First-principles data

TaMoAuAl5 in Pmm2, #25; r2SCAN-L; formation energy per atom: -0.31 eV atom⁻¹
Rb2MnI6 in Fm-3m, #225; optB86b-vdW (remark: doubtful: it includes the strain energy of another functional's geometry); formation energy per atom: -1.20 eV atom⁻¹
Pt2Cu2Al in R-3m; PET-OMat-S (machine-learned potential); volume per atom: 14.1 Å³/atom
AgBiS in P1, #1, under 4 GPa; vdW-DF-cx; calculated electronic band gap: 0.00 eV
YFe2Sn2 in I4/mmm, #139, with the lattice vectors of YPd2Sn2; r2SCAN+SOC; total magnetic moment per atom: 1.09 μ_B/atom
W3Si2 in P4/mbm, #127, ε_biax = +1% in the (001) plane; r2SCAN-L; D(E) averaged from about 0.2 eV below to about 0.2 eV above EF: 0.511 states/eV per atom
VNi3Se4 in P-42m; r2SCAN; crystallographic density Dx: 5.884 g/cc; mean nearest-neighbour distance: 2.341 Å
Ti2Ru4Ni2Al3Si in I4mm; PET-OMat-S (machine-learned potential); volume per atom: 13.4 Å³/atom